Simulation summary

- V_O near the orthorhombic HfO₂(100)/amorphous Al₂O₃ interface, 1.9 Å into the amorphous Al2O3 from interface 2, at a site bonded to 3 Al, Fermi level at the VBM of orthorhombic HfO2, against O2 molecules: r2SCAN (remark: one site in one model; not converged with the cell's size; not checked against measurements) formation energy for a defect charge of +1 4.26 eV, formation energy for a defect charge of 0 6.61 eV
- CuAu-I ordered InGaAs2 (space group P-4m2), Pt on Ga's site, an ordered alloy, in its lowest form at each charge: DD-r²SCAN (remark: not checked against measurements) algebraically smallest eigenvalue of Pij, the elastic dipole tensor, in the -1 charge state with EF at the valence-band edge (positive if the crystal expands) -6.4 eV, intermediate principal component of the defect elastic dipole in charge state -1, Fermi energy at the valence-band maximum, positive for a defect that expands the host 1.2 eV, P_max(q = -1, EF = E_VBM), largest eigenvalue of the elastic dipole tensor (positive = expansion) 1.2 eV
- gas-phase abstraction Al(CH₃CH(CH₃)O)(CH₃)₂ + NH₂ → Al(CH₃C(CH₃)O)(CH₃)₂ + NH₃: CCSD(T)//ωB97X-D3(BJ) reaction enthalpy ΔHr (298 K) -56.1 kJ mol⁻¹
- a bilayer of boron phosphide on MoSSe (Se-Mo-S from the bottom) in AbA Ba stacking, sites lettered from the bottom, anions in capitals, strained to a common lattice: rev-vdW-DF2 (remark: not checked against measurements) valence band edge Ev relative to the vacuum above the top surface -5.338 eV, conduction band edge with respect to the vacuum level above the slab -4.395 eV
- amorphous SiO2 with 4.1 OH per nm², etch step (*O)2SiF2 + ClF3(g) → (*O)SiF3 + *OClF2 (ClF3 breaking the Si-O back bond; once the site has reacted with 1 HF), at the Si that starts bonded to F at 1.57, F at 1.58, O at 1.60 and O at 1.61 Å, whose 1.61 Å bond breaks, 1.45 nm² cell: HSE06-D3(BJ)//r²SCAN+rVV10 (remark: not checked against measurements; one patch of a glass that a learned potential made; one site of one small amorphous model; the surface is metastable, as it has a lower form) pre-reaction adsorption energy (negative = favorable) -0.47 eV, ΔE_rxn from isolated reactants to product -0.52 eV, reaction energy from separated reactants to product at the most favorable site found -1.02 eV
- Mg-substituted AlP (F-43m, 3.12% Mg occupancy on the Al site, 7.6×10²⁰ cm⁻³), periodic array of neutral dopants, at the undoped r2SCAN lattice, no spin-orbit coupling: HSE06 on r²SCAN geometries (remark: not checked against measurements) distance of EF below the VB edge 0.116 eV, EC − EF 2.344 eV
- hydroxylated wurtzite ZnO(0001) surface with 5.6 OH per nm² in bridge sites, Cl atom (bonded to Cl, and to O of the surface) of intact adsorbed Cl2, coverage 0.92 per nm²: r²SCAN+rVV10 (remark: the slab has an unscreened polarization field; partly dissociated, with a bond stretched by over 18%; at best metastable, as a reacted form is lower; a bond of the surface opens) interatomic distance between bonded Cl atoms 2.38 Å, interatomic distance of the Cl-O bond (adsorbate to substrate) 1.94 Å, Δz above the uppermost heavy atom of the adsorbate-free surface 1.0 Å
- pristine Ta(110), C atom (in CH3In; bonded to 3 H and In) of reacted InMe3 (split into CH3In (on Ta) and 2 × CH3 (on Ta)), coverage 0.81 per nm²: r²SCAN+rVV10 (remark: other products may be lower) C–H bond length 1.09 Å, C–In bond length 2.15 Å, Δz above the uppermost heavy atom of the adsorbate-free surface 4.5 Å
- heteroepitaxial Si₀.₅Ge₀.₅ on Si(001) constrained to the substrate's in-plane lattice constant, Ge vacancy (charge -1; spin moment 1 μB; 0.7 Å into the Si0.5Ge0.5 from the interface; nearest its centre are Ge at 2.0 Å, Ge at 2.0 Å and Si at 2.1 Å) in a stack: PBEsol on HSE06 geometries (remark: atoms' shifts narrowly missed their lab check; one small model of the interface; includes a wider rearrangement of the stack; atoms move off their sites) mean initial-state Si 2p core-level shift (CLS) in binding energy due to the defect for 3 atoms at 3.8 Å from its centre -0.31 eV, initial-state Si 2p core-electron binding energy shift (ΔCEBE) induced by the defect on one atom lying 3.9 Å from its centre, the 3rd of 3 classes at that radius from highest to lowest value -0.32 eV, initial-state defect-induced Si 2p BE shift (mean of 3 atoms, 3.9 Å from the defect's centre, 2nd highest of 3 sorts there) -0.22 eV, initial-state Si 2p BE shift due to the defect for the atom with the highest of 3 distinct values 3.9 Å from its center -0.18 eV, initial-state contribution to the defect-induced Si 2p binding-energy shift of an atom 4.4 Å from the defect's center -0.13 eV
- tetragonal PTO (space group P4mm), Ir_Ti: r2SCAN (remark: the spin is unsure; a lower state may be missing) unpaired-spin count for q = -3 0.0
- attack of H₂O₂ on the Si-N bond of the silicon nitride model cluster SiF₃-N(SiH₃)₂ in aqueous solution, cleaving it with the O-O bond of H₂O₂ preserved, 3 further explicit waters, etchant at 1 mol/L, associative path: PBE0-D3(BJ)/SMD//B3LYP-D4 (remark: this method missed its lab check) Gibbs free energy of the reactant complex relative to the separated reactants at 25 °C 33.4 kJ mol⁻¹, Gibbs free energy of the first transition state (Si-O bond formation) relative to the separated reactants at 25 °C 47.4 kJ mol⁻¹, ΔG for forming the first intermediate, an adduct, from the separate reactants at 25 °C 19.8 kJ mol⁻¹, relative free energy of the second transition structure (H transfer) at 25 °C, with the sum of the isolated reactants set to zero 54.9 kJ mol⁻¹, ΔG of the second intermediate vs. separated reactants (adduct, 25 °C) 16.3 kJ mol⁻¹, Gibbs energy ΔG of transition state 3 (hydrogen transfer step) with respect to infinitely separated reactants at 25 °C 37.3 kJ mol⁻¹
- water-only wet etch step on an oxidized Ti nitride surface (cluster TiF₃-NHTi(OH)₃, Ti-N bond hydrolyzed), 3 further explicit waters, in pure water, hydrolysis: ωB97M-V/SMD//B3LYP-D4 (remark: this method missed its lab check; includes the metal's uptake of water; the metal may hold too few waters; forms with a further bridge, which can be much lower, were left out) electronic complexation energy (reactant complex minus separated reactants) -163.4 kJ mol⁻¹, electronic barrier to Ti–N bond scission measured from the separated reactants -121.3 kJ mol⁻¹, electronic energy change from the isolated reactants to the product complex -212.5 kJ mol⁻¹
- orthorhombic hafnia (space group Pca2₁), W_Hf, charge 0, spin 1, about C1 symmetry, nucleus: Hf with 7 O at 2.04 to 2.25 Å, 3.51 Å from the atom with the most spin: r²SCAN on HSE06 geometries (remark: the electron may be partly the host's own) net spin within the atom's Voronoi cell 0.003 electrons
- reaction Cu(hfac)2* + H* → Cu(hfac)* + Hhfac* on Al-terminated θ-CuAl2(001) precovered with 10.9 H per nm², 1.83 nm² cell, Hhfac: hexafluoroacetylacetone (enol), hfac: hexafluoroacetylacetonate: harmonic transition-state theory on RPBE//rev-vdW-DF2 (remark: the surface itself rearranges; the layer rearranges into a higher form than its reference, and a lower one may exist; it may split as it lands; only an estimate, as no saddle converged; may be too fast, as any rise to the separated fragments isn't counted) log10 of the site-normalized forward rate constant in s⁻¹ at unit coverages, 200 °C 3.7, log10 of the site-normalized forward rate constant in s⁻¹ at unit coverages, 300 °C 5.3, log10 of the site-normalized forward rate constant in s⁻¹ at unit coverages, 400 °C 6.4
- a single Pd adatom on Mo(100): r²SCAN+rVV10 (remark: this method missed its lab check on barriers; probably depends on the cell's size; the slab's magnetism may be an artefact) surface exchange barrier 1.109 eV
- perovskite BaZrO₃ with 1 Sc and 1 Nb both substituting for Zr per 8 formula units, lowest arrangement found, stress-free, space group C2/m: r²SCAN+rVV10 (remark: not checked against measurements; its symmetry isn't settled) effective coordination number of Zr 6, maximum zirconium offset with respect to its site in the ideal structure 0.00 Å, average Nb–ligand bond length 2.006 Å, shortest Nb bond length 1.983 Å, effective coordination number of Nb 6, maximum niobium offset with respect to its site in the ideal structure 0.00 Å
- gaseous CoCl2(thf), name: dichloro(tetrahydrofuran)cobalt: G0W0@ωB97X-D3(BJ)//ωB97X-D3(BJ) (remark: not checked against measurements) binding energy of the occupied level numbered 1 from the HOMO, degenerate sets counted once 9.9 eV, binding energy of the occupied level numbered 2 from the HOMO, degenerate sets counted once 10.2 eV, binding energy of the occupied level numbered 3 from the HOMO, degenerate sets counted once 10.4 eV, binding energy of the occupied level numbered 4 from the HOMO, degenerate sets counted once 10.5 eV, binding energy of the occupied level numbered 5 from the HOMO, degenerate sets counted once 10.9 eV, binding energy of the occupied level numbered 6 from the HOMO, degenerate sets counted once 11.0 eV
- cubic calcium fluoride, Crᵢ: HSE06 (remark: a lower state may be missing; less sure for a partly filled d or f shell; a charge may not be stable; the host's gap may be too narrow; this method missed its lab check) trap level Et − Ev (3-/4-) 9.41 eV, trap depth Ec − Et (3-/4-) 0.03 eV
- a Ga dangling bond (backed by three As) near the interface of Al2O3 on In0.5Ga0.5As(110), 0.8 Å into the In0.5Ga0.5As from interface 2, the lower (110) face of In0.5Ga0.5As against Al2O3, total charge 0, reaction: Ga-H → bare Ga + H in a nearby bond: HSE06 + transition-state theory with a kT/h prefactor (remark: one path at one site in one model; the bonds that change differ from those named; not checked against measurements) log₁₀ of the forward reaction rate (s⁻¹) including zero-point energy at 125 °C -5.9, log₁₀ of the forward reaction rate (s⁻¹) including zero-point energy at 400 °C 2.0
- amorphous indium gallium zinc oxide with an atomic ratio of In:Ga:Zn = 2:1:2, nearest metal to an H on metal at an O vacancy holding two H (charge 0): r²SCAN ΔSCF (remark: not checked against measurements; a learned potential made the glass; most sites include a lasting rearrangement of the glass) Zn 2p binding energy minus its mean value in the defect-free film (averaged over 4 Zn sites) 0.39 eV, lowest Zn 2p binding energy shift among 4 Zn sites with respect to the Zn average in the defect-free film -0.12 eV, highest Zn 2p core-level shift among 4 Zn sites, relative to the mean Zn 2p binding energy of the defect-free film 0.71 eV, 1-sigma scatter of the Zn 2p core-electron binding energy shift (ΔCEBE) across 4 sites where the atom concerned is zinc 0.39 eV
- Ge on Si's site with added H near the interface of nitrided SiO2 on the polar faces of 4H-SiC, 3.2 Å into the 4H-SiC from interface 1, the Si face, (0001), of 4H-SiC against nitrided SiO2: TASK (remark: one site in one model; shallow levels aren't counted) stable charge state in the p-type limit (EF at the top of the 4H-SiC valence band) 1 e, equilibrium charge state at EF = EC in 4H-SiC -1 e
- MoOCl₄* → MoCl₄* + O* on H-precovered, Si-terminated Mo₃Si(110) (14.8 H/nm²), 1.35 nm² cell: optB88-vdW//rev-vdW-DF2 (remark: the same calculation in rev-vdW-DF2 missed its lab check on clean surfaces' barriers; the saddle has no imaginary mode on a rigid slab; the layer rearranges into a higher form than its reference, and a lower one may exist; the saddle is mainly another motion than the bond's breaking) change in transition-state energy from the clean surface, with both energies relative to the gas 0.83 eV
- unpassivated GaP(110) surface, etch step CHF3(g) → CHF2 (on 1 P) + F (on 1 Ga) (CHF3 breaking its C-F bond), 1.25 nm² cell: ωB97M-V//r²SCAN+rVV10 (remark: not checked against measurements) pre-reaction adsorption energy, negative for a bound state -0.34 eV, reaction energy referenced to the separated reactants -0.96 eV
- Ru(C₂H₅)(CO)₂* → Ru(CO)₂* + C₂H₅* on Ru(0001): harmonic transition-state theory on optB88-vdW//rev-vdW-DF2 (remark: the same calculation in rev-vdW-DF2 missed its lab check on barriers; a ligand is bound by another atom than usual) common logarithm of the rate constant of the back reaction in s⁻¹ per site, at 300 °C and unit coverages 8.1